First-principles data

PbCrO4 (I41/a) by r²SCAN => hole mass (harmonic mean over directions) 0.994 m_e
CdK₂SiTe₄ (I4̄2m) by revTPSS (remark: doubtful) => hole mass (harmonic mean over directions) 0.704 m_e
Au₃Li₂NaC₆ (R32) by r²SCAN => hole mass (harmonic mean over directions) 1.001 m_e, shear modulus (Hill average) 20.92 GPa, Young's modulus (Hill average) 54.26 GPa, highest zone-centre vibration of the computed cell 2041 cm⁻¹, Poisson's ratio (Hill average) 0.296
TiSnPtS6 (R3), sheet, 2 layers by HSEsol => hole mass (harmonic mean over directions) 0.468 m_e